Computed values

At the RPBE//r2SCAN+rVV10 level, the reaction O-SiH2(NEt2)* + N2H4 → O-SiH2(NHNH2)* + HNEt2 (co-reactant's ligand exchange; following O-H* + SiH2(NEt2)2 → O-SiH2(NEt2)* + HNEt2; the grafted Si is bonded to one O of the surface) on (101)-oriented alpha-cristobalite SiO₂ with a silanol number of 4.9 OH/nm2 (all single silanols) (1.63 nm² cell) (remark: not checked against measurements; the by-product is still bonded) shows an energy change on going from infinitely separated reactants to surface-bound products, before any desorb of 0.65 eV and a desorption energy of the gas-phase product of -0.82 eV.

According to r²SCAN, Lu on Hf's site next to interstitial Cu in monoclinic HfO2 [P21/c] (charge 0) (remark: such values missed their lab check) has an O 1s BE shift vs. defect-free bulk in the initial-state approximation (single atom 3.0 Å from the defect centre, higher-valued of 2 environments at this distance) of 0.15 eV, an initial-state O 1s core-level binding energy shift relative to the pristine crystal for an atom 3.2 Å from the defect center of 0.62 eV, an initial-state O 1s core-level binding energy shift relative to the pristine crystal for an atom 3.3 Å from the defect center of -0.10 eV, an initial-state O 1s core-level binding energy shift relative to the pristine crystal for an atom 3.4 Å from the defect center of -0.21 eV and an initial-state O 1s core-level binding energy shift relative to the pristine crystal for an atom 3.9 Å from the defect center of 0.00 eV.